Crystal & Space group & Case & Functional & Remark & Result & experiment \\
\hline
TiCuAg2 & P4/nmm & - & r²SCAN & - & bulk elastic modulus 118 GPa & - \\
CaY2Th2Se8 & R-3m & - & G0W0 with spin-orbit coupling & - & theoretical band gap E_g 3.1 eV & - \\
ScHf3C4 & P2/m & - & r²SCAN & - & total magnetic moment per atom 0.0 μ_B/atom & - \\
K2La(NO3)5·2H2O & Fdd2 & - & r²SCAN & - & enthalpy of formation -1.1 eV atom⁻¹ & - \\
TaCo4Ga3(212) surface & Pmmn & - & r²SCAN & - & γ_surf 2.0 J m-2 & - \\
Li4ZnTeO6 & C2/c & - & HSE06 & - & total magnetic moment per atom 0.0 μ_B/atom & - \\
CrV2O4 & P1 & - & r²SCAN & - & density ρ 5.05 g/cm³; formation energy with respect to competing phases 101 meV/atom; cohesive energy 5.83 eV atom⁻¹; electronic DOS g(E_F) 0.18 per eV per atom & - \\
In3TaS4 & I-43m & - & HSE06 with spin-orbit coupling where it matters, averaged at 300 K, over all directions & - & average effective mass of holes with the HSE06 hybrid functional 2.96 m_0 & - \\
NdRuSiH & P4/nmm & - & r²SCAN & - & bulk elastic modulus 97 GPa & - \\
YNb27V26C54 & P-3m1 & - & PBEsol & - & volume per atom 10 Å³/atom & - \\
Li5Hf13N16(001) surface & P2/m & - & r²SCAN & - & γ_surf 0.4 J m-2 & - \\
BaLaAu3 & Cmcm & - & r²SCAN & - & bulk elastic modulus 57 GPa & - \\
Pt4CuAg3(001) surface & P2/m & sites: 1 & RPA, on RPBE's structures & - & RPA adsorption energy of O 1.19 eV; ΔE_ads of OH at the RPA level 0.74 eV; RPA relative adsorption energy E_ad(O) − E_ad(OH) 0.45 eV & - \\
SrSO4 & P21/c & - & HSE06 & - & theoretical direct band gap 8.02 eV & - \\
RaCd2As2 & P-3m1 & - & HSE06 & - & theoretical band gap E_g 0.7 eV & - \\
Ca7Mn8SbTe8O48 & P1 & - & r²SCAN+U & - & enthalpy of formation -2.0 eV atom⁻¹ & - \\
Mg3Be8Al6GeSiN16 & P3m1 & - & r²SCAN & - & smallest principal effective mass of holes 1.28 m_0; hole DOS mass 4.87 m_0; energy separation between the highest and second-highest valence bands at the VBM k-point 0.00 eV; minimum energy spacing between the highest and second-highest valence bands near the band edge 0.00 eV; depth of the highest opposite-spin valence state below the valence band maximum 0.00 eV & - \\
Pd3Zn23 & P-6 & - & r²SCAN & - & volume per atom 14 Å³/atom & - \\
C54 TiSi2 & - & - & PBEsol & - & enthalpy of formation -0.7 eV atom⁻¹ & formation enthalpy -42.9 kcal/mol (298 K) \\
Na4TiTeSe3 & Pnma & - & r²SCAN+rVV10 & - & total magnetic moment per atom 0.0 μ_B/atom & - \\
LiCaAlN2 & Pmc21 & - & r²SCAN+U ΔSCF, scaled to measurement & - & estimated position of the lowest-energy 4f–5d absorption of trivalent cerium 2.12 eV & - \\
ZnTi2O4F2(110) surface & C2 & - & r²SCAN & - & γ_surf 0.6 J m-2 & - \\
KSc30Se45 & C2/m & - & r²SCAN & - & modulus of rigidity 13 GPa; modulus of elasticity 31 GPa & - \\
Ti5Cu4 & I4/mmm & - & r²SCAN & - & bulk elastic modulus 139 GPa & - \\
Hf5Te4 & I4/m & - & r²SCAN & - & mean specific surface energy of the Wulff polyhedron 0.67 J m-2; Wulff area fraction of the main facet family 70 %; ECS flatness 1; elongation of the Wulff polyhedron 1.88; sphericity of the equilibrium crystal shape 0.84; formation energy ΔE_f for a 5 nm crystallite -0.575 eV atom⁻¹ & - \\
YNb3O6 & P6322 & - & r²SCAN & - & enthalpy of formation -3.0 eV atom⁻¹ & - \\
red ZnP2 & - & - & a search for surface states (r²SCAN) & - & theoretical total in-gap energy width of surface states 0.00 eV; theoretical extent of occupied surface states into the band gap 0.00 eV; theoretical extension of empty surface states into the gap from the conduction band edge 0.00 eV & - \\
BeSnP2 & I-42d & - & r²SCAN & - & enthalpy of formation -0.3 eV atom⁻¹ & - \\
Ho3As5O12(3-2-12) surface & R3 & - & r²SCAN & perhaps lowered by a distortion & γ_surf 0.7 J m-2 & - \\
CaMoB4(110) surface & Pbam & slab: large & r²SCAN & - & hydrogen adsorption energy calculated with the r²SCAN functional -1.70 eV; nitrogen adsorption energy calculated with the r²SCAN functional -1.29 eV; r2SCAN adsorption energy of H relative to that of N -0.41 eV & - \\
InGaAs2 & Pca21 & - & r²SCAN+rVV10 & - & density ρ 5.52 g/cm³; formation energy with respect to competing phases 12 meV/atom; cohesive energy 3.34 eV atom⁻¹ & - \\
Lu2RuAl & P4/mmm & - & r²SCAN & - & modulus of rigidity 54 GPa; modulus of elasticity 136 GPa & - \\